## Y₂O₄ [C2/m]
phonons at Γ and the response to a field (r²SCAN) results
relative permittivity ε_r (static, AMSET input): 11.6
ħω_po: 66 meV

## Pb3CdSe4 [R-3m], temperature: 600, bands: hse06, carriers: electrons, doping: 19
phonons at Γ and the response to a field (r²SCAN+rVV10) results
relative permittivity ε_r (static, AMSET input): 101.8
ħω_po: 19 meV

## ordered BeTe₀.₇₅Se₀.₂₅ [P-43m], temperature: 300, carriers: electrons, doping: 19
phonons at Γ and the response to a field (r²SCAN+rVV10) results
relative permittivity ε_r (static, AMSET input): 8.1
ħω_po: 62 meV

## wurtzite-stannite Cu2ZnGeS4 [Pmn21]
phonons at Γ and the response to a field (r²SCAN) results
relative permittivity ε_r (static, AMSET input): 9.8
ħω_po: 35 meV

## LaTaO4 [Cmc21]
phonons at Γ and the response to a field (r²SCAN) results
relative permittivity ε_r (static, AMSET input): 48.6
ħω_po: 66 meV

## AlSr₃O₄F [I4/mcm]
phonons at Γ and the response to a field (r²SCAN) results
relative permittivity ε_r (static, AMSET input): 17.1
ħω_po: 46 meV

## In₂Sr₃P₄ [Pnnm], temperature: 600, bands: hse06, carriers: electrons, doping: 19
phonons at Γ and the response to a field (r²SCAN+rVV10) results
relative permittivity ε_r (static, AMSET input): 15.7
ħω_po: 31 meV

## SnMg₂GeN₄ [Pmn2₁]
phonons at Γ and the response to a field (r²SCAN) results
relative permittivity ε_r (static, AMSET input): 9.2
ħω_po: 86 meV

## InI₂ (indium(II) iodide) [Pnna]
phonons at Γ and the response to a field (r²SCAN+rVV10) results
relative permittivity ε_r (static, AMSET input): 14.2
ħω_po: 9 meV

## Cd4ZnSe5 [R3m]
phonons at Γ and the response to a field (r²SCAN+rVV10) results
relative permittivity ε_r (static, AMSET input): 10.0
ħω_po: 26 meV

## 2H-NbLiSe₂ [P6₃/mmc]
phonons at Γ and the response to a field (r²SCAN+rVV10) results
relative permittivity ε_r (static, AMSET input): 15.7
ħω_po: 45 meV

## Cd₃Te₂Se [Cc], temperature: 600, carriers: holes, doping: 19
phonons at Γ and the response to a field (r²SCAN+rVV10) results
relative permittivity ε_r (static, AMSET input): 10.4
ħω_po: 22 meV

## CsSb₂S₄ [P-1]
phonons at Γ and the response to a field (r²SCAN+rVV10) results
relative permittivity ε_r (static, AMSET input): 20.1
ħω_po: 24 meV

## ZnBeSi₂As₄ [I-4]
phonons at Γ and the response to a field (r²SCAN) results
relative permittivity ε_r (static, AMSET input): 11.6
ħω_po: 43 meV

## In₂Mg₃Se₆ [R-3m], temperature: 600, bands: hse06, carriers: electrons, doping: 19
phonons at Γ and the response to a field (r²SCAN+rVV10) results
relative permittivity ε_r (static, AMSET input): 12.8
ħω_po: 28 meV

## wurtz-stannite CdAg₂SiS₄
phonons at Γ and the response to a field (r²SCAN) results
relative permittivity ε_r (static, AMSET input): 8.8
ħω_po: 28 meV